First-principles data

r2SCAN+D3(BJ) run on In3BiSe6 (space group Pm) finished: lowest optical phonon at the zone centre (negative if imaginary) = 27.97 cm⁻¹